Simulation summary

Within GFN1-xTB (tight binding), GaAl5As5P in Pm is found to have an average volume per atom of 21.9 Å^3/atom.